First-principles data

Calculations on Li2Ta2SeTe3 (P3m1) (at 1 gigapascals) with DFT (r2SCAN) yield a harmonic mean of the directional hole effective masses of 0.723 m_0.